DFT results

| Formula | Space group | System | Method | E_vac − E_CBM [eV] | measured |
|---|---|---|---|---|---|
| CaH2 | Fm-3m | (110) surface plane, slab thickness = 11.4 Å | DFT-HSE06 | 1.7 | - |
| ordered Ga0.5Al0.5N | P3m1 | (11-20) surface plane, slab thickness = 4.7 Å | HSE06@PBE | 3.5 | - |
| NaCdSb | Pnma | (010) surface plane, slab thickness = 7.1 Å | DFT-PBEsol | 3.7 | - |
| Al2NP | P3m1 | (11-20) surface plane, slab thickness = 3.5 Å | DFT-PBEsol | 3.2 | - |
| ordered Mo0.25W0.75Te2 | - | two-dimensional (2D) nanosheet | DFT-PBEsol | 3.6 | - |
| C2Si | P3m1 | (11-20) surface, 5.9 Å film | PW91 | 4.7 | - |
| 1T-HfSe2 | P-3m1 | two-dimensional (2D) nanosheet, 2L | DFT-r2SCAN | 5.0 | - |
| BN | P-6m2 | two-dimensional (2D) nanosheet, layer number N = 1 | rev-vdW-DF2 | 1.7 | BN (cubic, F-43m): electron affinity -0.3 eV |